DFT results

When LaPd12Bi3 (space group P4/mmm) is calculated with r2SCAN meta-GGA, the volume is 18 Å³/atom.
We ran r²SCAN+rVV10 on Bi2InTe4 (space group R-3m, #166) and found that its volume is 34 Å³/atom.
When Cs3Ce2AgS6 (space group C2/m, #12) is calculated with r²SCAN+rVV10, the formation energy is -1.6 eV/atom.
When Cs2Li2SrBr6 (space group C2/m) is calculated with r²SCAN+rVV10, the mean Bader charge (Cs) is 0.86 e, the mean Bader charge (Li) is 0.89 e, the mean Bader charge (Sr) is 1.59 e and the mean Bader charge (Br) is -0.85 e.